First-principles data

Si in Fd-3m, interstitial Ta at the 30° Shockley partial, Burgers vector 1/6⟨112⟩, line along ⟨110⟩, glide plane (111), core structure: glide set, with its core atoms paired along the line, one defect per 15.4 Å of line by HSE06 on r²SCAN geometries (remark: not checked against measurements) -> charge transition level ε(0/-1) in the bulk, relative to the VBM 0.98 eV
GaAs in F-43m, no. 216, As-site Te in the core of the 30° As-core Shockley partial, Burgers vector 1/6⟨112⟩, line along ⟨110⟩, glide plane (111), core structure: glide set, with its core atoms paired along the line, one defect per 16.0 Å of line by DFT-r2SCAN (remark: not checked against measurements; includes the potential of a charged line, which depends on the cell) -> ε(+1/-1) − E_VBM,bulk at the core 0.25 eV
GaN in P6_3mc, no. 186, V_N at the a-type TED, Burgers vector 1/3⟨11-20⟩, line along [0001], glide plane (1-100), core structure: 5/7 ring, one defect per 10.4 Å of line by DFT-r2SCAN (remark: not checked against measurements) -> ε(+1/0) − E_VBM,bulk at the core 1.32 eV, ε(0/-1) − E_VBM,bulk at the core 1.54 eV
SiC in P6_3mc, no. 186, Si vacancy at the Si-core 90° Shockley partial in the basal plane, 4H polytype, Burgers vector 1/3⟨1-100⟩, line along ⟨11-20⟩, glide plane (0001), core structure: glide set, with the double-period reconstruction, one defect per 12.3 Å of line by DFT-r2SCAN (remark: not checked against measurements; a neighbour fills the vacancy at the core or in the bulk) -> ε(+2/+1) − E_VBM,bulk at the core 0.78 eV, ε(+1/0) − E_VBM,bulk at the core 1.20 eV, ε(0/-1) − E_VBM,bulk at the core 1.56 eV, ε(-1/-2) − E_VBM,bulk at the core 2.07 eV, charge transition level ε(+2/+1) in the bulk, relative to the VBM 0.93 eV, charge transition level ε(+1/-1) in the bulk, relative to the VBM 1.42 eV